Calculations on an interstitial Na solute atom in organically modified silicate glass (SiCOH) with two methyl groups to every three Si (charge state +1, averaged over cells) with RPA on r2SCAN's orbitals (remark: not checked against measurements; the glass is a bond-switching model; from 1 of 4 cells) yield a change from r2SCAN in the barrier to migrate 10 Å from its lowest site of -0.02 eV.
With RPA on r2SCAN's orbitals, we obtain for K dissolved interstitially in amorphous silicon nitride SiN:H with 20% H (charge state +1, averaged over cells) (remark: not checked against measurements; the glass is a bond-switching model; the guest binds to a flaw of the glass in some cells; from 1 of 4 cells) a change from r2SCAN in the barrier to migrate 10 Å from its lowest site of -0.08 eV.
With RPA on r2SCAN's orbitals, we obtain for an extra Na atom in amorphous SiO2 of ordinary density, built by bond switching (charge +1, mean over cells) (remark: not checked against measurements; the glass is a bond-switching model; from 1 of 2 cells) a change from r2SCAN in the barrier to migrate 10 Å from its lowest site of 0.01 eV.
Calculations on a-SiOC with 9% C and no H, with a single Na interstitial (charge state +1, averaged over cells) with RPA on r2SCAN's orbitals (remark: not checked against measurements; the glass is a bond-switching model; from 1 of 3 cells) yield a change from r2SCAN in the barrier to migrate 10 Å from its lowest site of 0.01 eV.
With RPA on r2SCAN's orbitals, we obtain for an extra Cu atom in amorphous HfO2 (charge +1, mean over cells) (remark: not checked against measurements; a learned potential made the glass; a lower path may be missing; from 1 of 4 cells) a change from r2SCAN in the barrier to migrate 10 Å from its lowest site of 0.08 eV.